gas-phase reaction ScEt3 + NH3 → ScEt2(NH2) + C2H6 by PBE0-D3(BJ) (remark: not checked against measurements; the reactants first form a complex; the barrier from the reactants' complex may be much higher) => activation enthalpy at 298 K (one step, from separated reactants) -53.7 kJ/mol, activation entropy at 298 K and 1 bar (one step, from separated reactants) -154 J/(mol K)
the gas-phase reaction Al(CH3CH(CH2)CH3)2Cp → AlH(CH3CH(CH2)CH3)Cp + CH3C(CH2)CH3 by rev-vdW-DF2//PBE0-D3(BJ) (remark: the same calculation in ωB97M-V missed its lab check on main-group barriers) => activation enthalpy at 298 K (one step) 106.9 kJ/mol
gas-phase reaction ZrCp2(NMe2)2 → ZrCp2H(NMe2) + MeN=CH2 by CCSD(T)//PBE0-D3(BJ) (remark: not checked against measurements) => activation enthalpy at 298 K (one step) 199.0 kJ/mol
gas-phase silylation ScCp2Cl + SiH4 → Sc(SiH3)Cp2 + HCl by PW6B95-D3(BJ)//ωB97X-D3(BJ) (remark: not checked against measurements; the saddle lies below the separated products) => activation enthalpy at 298 K (from separated reactants, singlet path) 149.4 kJ/mol
gas-phase reaction ZrCl3(NEt2) → ZrCl3(NHEt) + C2H4 by ωB97M(2)//PBE0-D3(BJ) (remark: not checked against measurements) => activation enthalpy at 298 K (one step) 305.4 kJ/mol
the gas-phase reaction RuBr3 + NH3 → RuBr2(NH2) + HBr by r2SCAN-D4//PBE0-D3(BJ) (remark: not checked against measurements; the saddle lies below the separated products; the products need a change of spin; the barrier from the reactants' complex may be much higher) => activation enthalpy at 298 K (one step, from separated reactants) 59.9 kJ/mol
the gas-phase reaction GaH2(OSiMe3) → GaH + SiMe3(OH) by ωB97M(2)//PBE0-D3(BJ) (remark: not checked against measurements) => activation enthalpy at 298 K (one step) 243.3 kJ/mol
gas-phase reaction Ru(dmpd)2 → Ru(CH3C(CH2)CHC(CH2)CH2) + Hdmpd, Hdmpd: 2,4-dimethyl-1,3-pentadiene, dmpd: 2,4-dimethylpentadienyl by PBE0-D3(BJ) (remark: the same calculation in ωB97M-V missed its lab check on main-group barriers; the saddle lies below the separated products) => activation enthalpy at 298 K (one step) 249.7 kJ/mol, activation entropy at 298 K and 1 bar (one step) -5 J/(mol K)
the gas-phase protolysis AlCl3 + HI → AlCl2I + HCl by PBE0-D3(BJ)//ωB97X-D3(BJ) (remark: the same calculation in ωB97M-V missed its lab check on activation energies; the saddle lies below the separated products) => activation enthalpy at 298 K (from separated reactants, singlet path) -20.1 kJ/mol
gas-phase reaction SiH3Me + H2O → SiH3(OH) + CH4 by r2SCAN-D4//PBE0-D3(BJ) (remark: not checked against measurements; the barrier from the reactants' complex may be much higher) => activation enthalpy at 298 K (one step, from separated reactants) 172.1 kJ/mol
gas-phase reaction SiCl3(NEt2) → SiHCl3 + EtN=CHMe by PBE0-D3(BJ) (remark: not checked against measurements) => activation enthalpy at 298 K (one step) 274.4 kJ/mol, activation entropy at 298 K and 1 bar (one step) -1 J/(mol K)
gas-phase reaction Ti(OMe)4 + SiH4 → TiH(OMe)3 + SiH3(OMe) by r2SCAN-D4//PBE0-D3(BJ) (remark: not checked against measurements; the saddle lies below the separated products; a lower saddle may have been missed) => activation enthalpy at 298 K (one step, from separated reactants) 45.5 kJ/mol
the gas-phase addition OsO4 + HCl → OsO3(OH)Cl by r2SCAN-D4//ωB97X-D3(BJ) (remark: not checked against measurements) => activation enthalpy at 298 K (from separated reactants, singlet path) 68.4 kJ/mol
vapor-phase abstraction reaction of ReCl5 with hydrogen atoms producing ReCl4 and HCl by r2SCAN-D4//ωB97X-D3(BJ) (remark: the same calculation in ωB97M-V missed its lab check on activation energies; strong spin-orbit coupling is left out) => activation enthalpy at 298 K (from separated reactants, quartet path) 2.6 kJ/mol
gas-phase reaction Si(CH3)3(OCH3) + cyclo[OSiH2OSiH2OSiH2OSiH2] → Si(CH3)3(OSiH2OSiH2OSiH2OSiH2OCH3), second reactant: a molecular model of a siloxane ring of four Si; surface modeled: silica by PBE0-D3(BJ)//ωB97X-D3(BJ) (remark: not checked against measurements) => activation enthalpy at 298 K (from separated reactants, singlet path) 96.0 kJ/mol
gas-phase reaction cyclo[C(CH3)(SiI3)CHCHCHCH] → cyclo[C(CH2)CHCHCHCH] + SiHI3 by r2SCAN-D4//PBE0-D3(BJ) (remark: the same calculation in ωB97M-V missed its lab check on main-group barriers) => activation enthalpy at 298 K (one step) 293.3 kJ/mol
the gas-phase reaction MoCl5 + cyclo[CH2SiH2CH2SiH2] → Mo(CH2SiH2CH2SiH2Cl)Cl4, second reactant: a molecular model of a carbosilane ring of two Si; surface modeled: a low-k organosilicate by r2SCAN-D4//ωB97X-D3(BJ) (ωB97X-V for some structures) (remark: not checked against measurements) => activation enthalpy at 298 K (from separated reactants, doublet path) 79.5 kJ/mol
ligand-exchange pathway from SiCl(CH3)3 + BH3 to SiHCl(CH3)2 + BH2CH3 in the gas phase by ωB97M-V//ωB97X-D3(BJ) (remark: not checked against measurements) => activation enthalpy at 298 K (from separated reactants, singlet path) 50.7 kJ/mol
gas-phase reaction MoO2Br2 + cyclo[CH2SiH2CH2SiH2] → MoO2(CH2SiH2CH2SiH2Br)Br, second reactant: a molecular model of a carbosilane ring of two Si; surface modeled: a low-k organosilicate by r2SCAN-D4//ωB97X-D3(BJ) (remark: not checked against measurements) => activation enthalpy at 298 K (from separated reactants, singlet path) 128.4 kJ/mol
gas-phase reaction CoBr2 + SiH4 → CoHBr + SiH3Br by r2SCAN-D4//PBE0-D3(BJ) (remark: not checked against measurements; the saddle lies below the separated products; oxidative addition wasn't searched) => activation enthalpy at 298 K (one step, from separated reactants) 67.1 kJ/mol
the gas-phase reaction ZnH(iBu) → ZnH2 + Me2C=CH2 by r2SCAN-D4//PBE0-D3(BJ) (remark: not checked against measurements) => activation enthalpy at 298 K (one step) 149.2 kJ/mol
gas-phase reaction Hf(CH3)2Cp2 + SiH(OSiH3)3 → HfH(CH3)Cp2 + Si(CH3)(OSiH3)3, second reactant: a molecular model of a hydride; surface modeled: silica by r2SCAN-D4//ωB97X-D3(BJ) (remark: not checked against measurements) => activation enthalpy at 298 K (from separated reactants, singlet path) 65.6 kJ/mol
gas-phase reaction Zr(NMe2)4 + H2S → Zr(NMe2)3(SH) + HNMe2 by r2SCAN-D4//PBE0-D3(BJ) (remark: not checked against measurements; the reactants first form a complex; the barrier from the reactants' complex may be much higher) => activation enthalpy at 298 K (one step, from separated reactants) -14.7 kJ/mol
gas-phase reaction between SiHCl3 and SiH3 yielding SiHCl2 and SiH3Cl by abstraction by ωB97M-V//ωB97X-D3(BJ) (remark: this method missed its lab check on activation energies) => activation enthalpy at 298 K (from separated reactants, doublet path) 77.0 kJ/mol
gas-phase reaction HfCpCl3 + SiH3NHSiH3 → Hf(N(SiH3)2)Cl3 + CpH, second reactant: a molecular model of an imide bridge; surface modeled: silicon nitride by PBE0-D3(BJ)//ωB97X-D3(BJ) (remark: not checked against measurements; another of the model's groups binds in the highest saddle, which may lie too low) => activation enthalpy at 298 K (from separated reactants, singlet path) 104.3 kJ/mol
gas-phase reaction SbH2(NEtMe) → SbH + HNEtMe by r2SCAN-D4//PBE0-D3(BJ) (remark: not checked against measurements; the products need a change of spin) => activation enthalpy at 298 K (one step) 149.8 kJ/mol
gas-phase reaction As(NEt2)3 → As(NHEt)(NEt2)2 + C2H4 by ωB97M(2)//PBE0-D3(BJ) (remark: not checked against measurements) => activation enthalpy at 298 K (one step) 265.3 kJ/mol
protolytic cleavage of a ligand from TiI4 by (CH3)3CNH2 yielding Ti((CH3)3CNH)I3 and HI in the gas phase by ωB97M-V//ωB97X-D3(BJ) (remark: this method missed its lab check on activation energies) => activation enthalpy at 298 K (from separated reactants, singlet path) 44.8 kJ/mol
gas-phase reaction CH2ICHO → CH2CO + HI by PBE0-D3(BJ)//ωB97M-V (remark: the same calculation in ωB97M-V missed its lab check on main-group barriers) => activation enthalpy at 298 K (one step) 196.4 kJ/mol
the gas-phase reaction BMe2(nBu) → BHMe2 + C4H8, C4H8: 1-butene by ωB97M(2)//PBE0-D3(BJ) (remark: the same calculation in ωB97M-V missed its lab check) => activation enthalpy at 298 K (one step) 133.6 kJ/mol
the gas-phase reaction Al(iPr-amd)(C2H5)2 → AlH(iPr-amd)(C2H5) + C2H4, iPr-amd: N,N'-diisopropylacetamidinate by ωB97M-V//PBE0-D3(BJ) (remark: this method missed its lab check on main-group barriers) => activation enthalpy at 298 K (one step) 212.4 kJ/mol
gas-phase reaction SiBr3N(CH3)2 → CH3NCH2 + SiHBr3 by RPBE//PBE0-D3(BJ) (remark: the same calculation in ωB97M-V missed its lab check on main-group barriers) => activation enthalpy at 298 K (one step) 273.3 kJ/mol